Computed values

initially bare α-Al2O3(1-102), after replacing 6.6 O per nm² by S, reaction O(surface) + H2S(g) → S(surface) + H2O(g), 1.22 nm² cell | RPBE//r2SCAN+rVV10 (remark: not checked against measurements; a rebuilt layer, which a real surface needn't reach) | mean ΔE<sub>rxn</sub> from zero up to this coverage 0.40 eV | incremental reaction energy, averaged from 4.1 per nm² up to this coverage -0.04 eV
monoclinic HfO2 in P21/c, Lu on Hf's site next to Lu on Hf's site, net spin 1 μB at charge -1 and 0 μB at charge -2, in a metastable form at charge -1 | r²SCAN (remark: one charge is never the lowest (negative U); the pair isn't bound at some charges; the host also self-traps holes; from an extrapolated curve; such barriers missed their lab check, and real ones can be far lower) | classical hole trapping barrier from configuration-coordinate potential energy curves, defect charge -2 before capture 0.00 eV | activation barrier for capture of a hole at charge -2, Marcus model 0.00 eV
formation of PtHI(PF<sub>3</sub>)<sub>3</sub> from Pt(PF<sub>3</sub>)<sub>3</sub> and HI by gas-phase oxidative addition | ωB97M-V//ωB97X-D3(BJ) (remark: this method missed its lab check on transition metals' reaction enthalpies; the path may end in a higher isomer of the product) | ΔH<sub>rxn</sub> at 298 K -72.2 kJ/mol | free enthalpy of reaction Δ<sub>r</sub>G at 100 °C and 1 bar -10.3 kJ/mol | free enthalpy of reaction Δ<sub>r</sub>G at 200 °C and 1 bar 7.0 kJ/mol | free enthalpy of reaction Δ<sub>r</sub>G at 300 °C and 1 bar 24.2 kJ/mol | free enthalpy of reaction Δ<sub>r</sub>G at 400 °C and 1 bar 41.5 kJ/mol
a-In–Ga–Zn–O with cation ratio In:Ga:Zn = 1:1:4, In atom (bonded to 5 O; to 6 O without the defect; 2.88 Å from the defect) at an O vacancy (charge +2; the missing O was bonded to 2 In and 2 Zn; nearest metals Zn at 2.2 Å, Zn at 2.2 Å, Ga at 2.7 Å, In at 2.8 Å and In at 2.9 Å) | HSE06 on r2SCAN geometries (remark: such values missed their lab check, which had only other elements; a learned potential made the glass) | ¹¹⁵In NQCC (C_Q) 237 MHz